* In2Ga5P3Sb4 (P1), zinc-for-gallium substitution (site 3 of 5), on 1 of 15 sublattice sites: hybrid DFT (HSE06) calculated gap between filled and empty levels 0.000 eV
* Co4Ga3Sn (R-3m): DFT (r2SCAN) density of states within about 0.4 eV of the Fermi level 0.412 states/eV per atom, spin polarisation near the Fermi level 8.07 %, largest spin moment on one atom 0.837 μB
* BaPdGa, (110) film, slab thickness of about 10 Å, indexed in the ordered cell, Ba atoms nearest the surface replaced with Ca: hybrid DFT (HSE06) density of states within about 0.2 eV of the Fermi level 0.511 states/eV per atom
* Ir2In5 (C2/c), (001) facet, 7.6 Å thick: DFT (r2SCAN) work function 4.22 eV
* La2Mn3RhP4 (P-4m2), copper-for-manganese substitution (site 3 of 3), on 1 of 9 sublattice sites: mBEEF (remark: doubtful: the cells may be in different spin or electronic states, so their differences needn't come from the stated change) density of states within about 0.4 eV of the Fermi level 0.594 states/eV per atom, net spin moment of the cell 29.7 μB
* Rh4Pd (Immm): DFT (PBEsol) density of states within about 0.2 eV of the Fermi level 1.438 states/eV per atom
* YNi4ZnSn2 (R-3m), (11-20) facet, 10.5 Å thick: DFT-LDA density of states within about 0.2 eV of the Fermi level 0.642 states/eV per atom
* Fe2Ir (C2/m), (110) surface, 10.5 Å film: hybrid DFT (HSE06) work function 4.21 eV
* InNiSn (F-43m), neutral tin-on-indium antisite defect, 24-atom simulation cell, with respect to the elemental phases: DFT-LDA formation energy -0.01 eV
* Cd2YAg (Imm2): SevenNet-0 (machine-learned potential) bulk modulus 62 GPa
* ordered Zr0.4Ti0.6N (Immm), (010) facet, 4.4 Å thick: DFT (PBEsol) surface energy 1.52 J/m2
* Ti6HfCN6 (R3m): PET-OMat-S (machine-learned potential) shear modulus (Hill average) 158.7 GPa, Young's modulus (Hill average) 396.3 GPa, elastic constant C11 469.6 GPa, elastic constant C12 157.0 GPa, elastic constant C13 164.6 GPa, elastic constant C33 451.4 GPa